DFT results

With Boltzmann equation in PBEsol, we obtain for delafossite copper aluminum oxide in R-3m (temperature: 300) a mean lattice thermal conductivity in PBEsol at 300 K of 58.4 W/(m K). As measured, it has a thermal conductivity of 3.5 W/(m K) (delafossite, 298 K).
Calculations on double perovskite Sr2CoNbO6 in Fm-3m (temperature: 300) with Boltzmann equation in PBEsol yield a mean lattice thermal conductivity in PBEsol at 300 K of 7.41 W/(m K).